At the DFT-PBEsol level, GaN (P63/mmc) (remark: doubtful: it includes the strain energy of another functional's geometry) shows a relative energy vs. the wurtzite polymorph of 568.5 meV/atom.